At the r2SCAN+rVV10 level, a C atom (bonded to O and Cr, and to O of the surface) of intact adsorbed Cr(CO)6 on OH-terminated m-HfO2(-111) (terminal OH: 2.3 nm⁻², bridging OH: 2.3 nm⁻²) (surface coverage 0.76 nm⁻²) (remark: a bond of the surface opens) shows a r(C-O) of 1.32 angstrom, a r(C-Cr) of 2.07 angstrom, a length of the C-O bond to the substrate of 1.28 angstrom and a height above the topmost non-hydrogen atom of the adsorbate-free surface of 0.5 angstrom.

According to PBEsol at r2SCAN's lattice, a pair made of a C substitutional on O and a Ca substitutional on Zr in baddeleyite (ZrO2) (charge state -2, 3-fold coordinated O site, C1 symmetry) has a bond length r(C–O) in the defect centre of 1.508 angstrom.